Calculated properties

rev-vdW-DF2 gives a (10-11) slab of RuNi2Cu2 (R-3m) (4.4 Å thick layer) a work function of 4.85 eV.
r2SCAN meta-GGA predicts that tungsten at the hafnium position in ScHf2Pt9 (P4/mmm) (1-in-8 replacement) has a density of states within about 0.4 eV of the Fermi level of 0.295 states/eV per atom.